{"formula": "GaP", "case": "vacancy-oxygen pair (Vac_Ga–O_P), charge -1, spin 1/2, about C1 symmetry, nucleus: Ga with 4 P at 2.33 to 2.38 Å, 2.33 Å from the atom with the most spin", "xc": "r2SCAN on HSE06 geometries", "spin density integrated over the atom's Voronoi cell [electrons]": 0.006}